(0001) face of wurtzite-structure ZnO after hydroxylation, carrying 5.6 OH bridges per nm², surface Zn atom (bonded to 3 O, and to O of the adsorbate; 1.4 Å below the adsorbate-free surface's top heavy atom) beside the adsorbed product of the step O-GaEt2* + H2O → O-GaEt(OH)* + C2H6 (earlier: GaEt3 binds at O-H and loses Et as C2H6), adsorbed at a surface density of 0.92 × 10¹⁴ per cm² by HSE06 ΔSCF on r2SCAN+rVV10 geometries (remark: its lab check passed, but had no case like this; the slab has an unscreened polarization field; the slab's own field lowers the top's lines by roughly 0.2 eV against the substrate's; its calibration, in a metal, may not carry over; the product may have lower forms) → core-level Zn 2p3/2 binding energy (from the vacuum level of the adsorbate-free surface, calibrated to one measured line) 1024.04 eV
bare amorphous InGaZnO4 substrate, surface Zn atom (bonded to H and 3 O; 1.4 Å below the adsorbate-free surface's top heavy atom) beside reacted SiH3(NiPr2) (split into C6H16NSi (on Ga and O) and H (on Zn)), adsorbed at a surface density of 0.86 × 10¹⁴ per cm² by PBEsol ΔSCF on r2SCAN+rVV10 geometries (remark: its lab check passed, but had no case like this; one small patch, and a learned potential made the glass; its calibration, in a metal, may not carry over; other products may be lower) → core-level Zn 2p3/2 binding energy (from the vacuum level of the adsorbate-free surface, calibrated to one measured line) 1026.84 eV